Calculated properties

Task: estimate the PBE+D3(BJ) result for Cd3Zn5S8 in Pm.
Answer: ΔH_f -0.87 eV atom⁻¹

Task: estimate the DFT (PBE) result for MgCdHgZnTe4 in I-4.
Answer: ΔH_f -0.49 eV atom⁻¹

Q: What does r2SCAN meta-GGA give for the (110) surface of MgV2O6 in C2/m (9.6 Å film)?
A: The CBM depth below vacuum is 4.89 eV.

Task: estimate the DFT (PBEsol) result for the (110) surface of rock-salt MgO (film 8.9 angstroms in thickness).
Answer: CBM depth below vacuum 2.62 eV
Measurements on MgO (Fm-3m) find an electron affinity of 0.85 eV.

Task: estimate the revPBE+D3(BJ) result for α-Sn in Fd-3m (remark: doubtful).
Answer: density of electronic states g(E) within roughly 0.2 eV on either side of the Fermi level 0.050 states/eV per atom

Q: What does revPBE give for Au2P3 in C2/m (remark: doubtful: it includes the strain energy of another functional's geometry)?
A: The ΔH_f is -0.11 eV atom⁻¹.
In experiments on Au2P3 (C2/m), the formation enthalpy is -97.5 kJ/mol, or -0.202 eV/atom (298 K, relative to white phosphorus).

Q: What does r2SCAN meta-GGA give for the (110) surface of V2CN in P4/mmm (film 6.2 angstroms in thickness)?
A: The density of electronic states g(E) within roughly 0.2 eV on either side of the Fermi level is 0.870 states/eV per atom.

Task: estimate the r2SCAN meta-GGA result for the (100) surface of TaW in Cmmm (9.6 Å film).
Answer: density of electronic states g(E) within roughly 0.2 eV on either side of the Fermi level 1.127 states/eV per atom

Q: What does DFT (PBE) give for O substituting for N (site 4 of 4) in Ta3Nb3C2N4 in Pm (8.33% O)?
A: The cell parameter a is 5.221 Å, the b-axis lattice constant is 5.869 Å, the c lattice constant is 5.304 Å, the average distance from the dopant site to its 5 nearest neighbors is 2.196 Å and the volume change per atom is 0.004 %.

Q: What does DFT (PBE) give for the (11-20) surface of ZrTiN2 in P-6m2 (4.6 Å film) (remark: doubtful: it includes the strain energy of another functional's geometry)?
A: The E_surf is 2.46 J m⁻².

Task: estimate the DFT (PBEsol) result for Pb3CdSn2Te4Se2 in Cmmm.
Answer: volumetric mass density 7.546 g/cc, mean nearest-neighbor separation 3.053 Å, cell parameter a 6.205 Å, b-axis lattice constant 18.66 Å, c lattice constant 6.233 Å and average distance d_avg from Te to the 6 nearest atoms 3.121 Å

Task: estimate the DFT (PBEsol) result for Ni2Al5 in R-3m.
Answer: density of electronic states g(E) within roughly 0.4 eV on either side of the Fermi level 0.410 states/eV per atom

Q: What does PBEsol+D3(BJ) give for Ga substituting for Si in KAlSiO4 in P31c (1 in 6)?
A: The total spin magnetic moment of the cell is 1 μB and the maximum atom-resolved spin moment is 0.191 μB.

Task: estimate the DFT (PBE) result for a silicon dopant on a beryllium site (6-fold site) in C15b Be5Au (dopant: Si, 2.5%).
Answer: density of electronic states g(E) within roughly 0.4 eV on either side of the Fermi level 0.172 states/eV per atom

Q: What does MACE-MPA-0 (machine-learned potential) give for a 2D form of InSbTe2Se?
A: The E_mix (reference: InSbTe3 and InSbSe3 sheets of the same type) is 21.18 meV atom⁻¹.

Q: What does DFT (PBE) give for the (11-20) surface of ZrNbN2 in P-6m2 (film 4.6 angstroms in thickness)?
A: The work function Φ is 3.65 eV.